Formula  Space group  System  Functional  Remark  Result
isolated Mn adatom at a close-packed step edge of V(110)  -  -  PBEsol  functionals disagree on its spin  energy at the step's foot relative to the terrace -0.797 eV
outward diffusion of H at the stepped Rh(211) surface  -  the most weakly bound atom of an adsorbed layer of 9.9 H atoms/nm² (7 per cell), with the others left on the surface, from its most stable site up to 2.15 Å deep to that on the surface  RPBE on rescaled rev-vdW-DF2 geometries  not checked against measurements; the saddle leads to a state with another adatom moved  overall barrier (without zero-point energy) 0.15 eV
diffusion of the interstitial H along the coincidence interface of Al3Sc(111) with Si-terminated 3C-SiC(111)  -  4:13 heterointerface supercell, azimuthal angle 13.9°, misfit strain of 4.1% and 4.1% accommodated in SiC  RPBE  the same calculation in r2SCAN missed its lab check; an idealized interface  segregation energy from the same defect in bulk Al3Sc (negative if bound) -0.84 eV
InAlP2  No. 115  zinc replacing aluminum (Zn_{Al})  r2SCAN  -  Bader charge of the Zn atom (defect charge 0) 0.69 e; Bader charge of the Zn atom (defect charge -1) 0.69 e
HfZrO4  No. 7  silicon-vacancy pair (Si_{Hf}–Vac_{O}), O site, 2 Hf + 1 Zr neighbours at a mean 2.11 Å, net moment 0 μB at charge 0 and 1 μB at charge -1, metastable form at charge -1  DD-r2SCAN  it has rearranged away from the named sites; the host also self-traps holes; such values missed their lab check  vertical emission energy if radiative (hole capture at charge -1) 4.53 eV; vertical photoionization energy (hole release from charge 0) 6.31 eV
amorphous InGaZnO4 of low density (4.75 g/cm³)  -  O atom (neighbours Ga at 1.81 Å (which has 4 O), In at 2.12 Å (6 O), In at 2.15 Å (6 O); 1.58 Å from the defect) at an O vacancy (charge +2; the missing O was bonded to 3 In and 1 Ga; nearest metals In at 2.0 Å, Ga at 2.2 Å, In at 2.4 Å, In at 2.8 Å and Zn at 3.5 Å), 1 eV broadening, energy scale calibrated to ZnO's measured peak  r2SCAN with half a core hole  not checked against measurements; a learned potential made the glass  peak cross-section of the O K-edge absorption (1st of 2 peaks) 0.96 Mb; peak cross-section of the O K-edge absorption (2nd of 2 peaks) 0.80 Mb
a-In-Ga-O (cation ratio In:Ga = 1:5)  -  O atom (of a hydroxyl; neighbours Ga at 2.00 Å (which has 5 O), In at 2.22 Å (6 O), In at 2.32 Å (5 O); H at 0.991 Å; 0.99 Å from the defect) at interstitial H (charge +1; as a hydroxyl; nearest metals Ga at 2.5 Å, Ga at 2.6 Å, In at 2.8 Å, Ga at 2.8 Å and In at 2.9 Å), broadened by 1 eV, energy scale aligned to the experimental peak of ZnO  r2SCAN with a full core hole  such values missed their lab check; a learned potential made the glass  onset of the O K-edge absorption (where the cross-section reaches 0.25 Mb) 533.88 eV; centroid of the O K-edge absorption (over 528 to 548 eV) 539.54 eV; peak energy of the O K-edge absorption (1st of 3 peaks) 535.3 eV; peak energy of the O K-edge absorption (2nd of 3 peaks) 537.4 eV; peak energy of the O K-edge absorption (3rd of 3 peaks) 539.2 eV
C in a subsurface interstitial site below the Al-terminated (110) face of TiAl in the γ phase  -  indices of the four-atom cell, 1.5 C atoms/nm², most stable site 2.15 to 5 Å deep  r2SCAN+rVV10 on rescaled rev-vdW-DF2 geometries  the same calculation in rev-vdW-DF2 missed its lab check on pure metals; the slab may have a lower magnetic state  absorption energy (C taken from gaseous CH4 minus 2 H2, negative if exothermic) 0.62 eV; energy relative to C on the surface -0.73 eV